formula & symmetry & system & method & remark & result \\
\hline
MgPd$_{2}$ & Fd$\bar{3}$m & - & r²SCAN+SOC & doubtful & DOS within ~0.2 eV of E$_{F}$ 0.539 states/eV per atom \\
BaMoN$_{2}$ & P4/nmm & - & vdW-DF-cx & - & DOS within ~0.2 eV of E$_{F}$ 0.937 states/eV per atom \\
V$_{4}$C$_{2}$PS & P$\bar{6}$m2 & - & r2SCAN & - & DOS within ~0.2 eV of E$_{F}$ 0.545 states/eV per atom \\
YNiSiN & P4/nmm & - & r2SCAN & - & DOS within ~0.2 eV of E$_{F}$ 0.373 states/eV per atom; Voigt–Reuss–Hill shear modulus 84.51 GPa; Hill-averaged Young's modulus 216.2 GPa; elastic tensor component C$_{11}$ 224.2 GPa; elastic tensor component C$_{12}$ 114.3 GPa; elastic tensor component C$_{13}$ 120.0 GPa \\
CoPt$_{2}$Sn & P4/mmm & - & PBEsol & not the ground state & DOS within ~0.2 eV of E$_{F}$ 0.695 states/eV per atom; mean carrier speed at the Fermi energy 1.977 10⁵ m/s; spin polarization P close to the Fermi level -63.28 %; Voigt–Reuss–Hill shear modulus 92.38 GPa; Hill-averaged Young's modulus 242.7 GPa; elastic tensor component C$_{11}$ 308.9 GPa \\
ZrSnS$_{2}$Te$_{2}$ & P3m1 & - & LDA & - & DOS within ~0.2 eV of E$_{F}$ 0.226 states/eV per atom \\
VTi$_{2}$SiC$_{4}$ & P3m1 & -1.5% axial strain along [11$\bar{2}$0] at fixed cross-section & r²SCAN+rVV10 & - & DOS within ~0.2 eV of E$_{F}$ 0.314 states/eV per atom \\
TaCr$_{2}$ & Fd$\bar{3}$m & +2% axial strain along [111] at fixed cross-section & LDA & - & DOS within ~0.2 eV of E$_{F}$ 1.076 states/eV per atom \\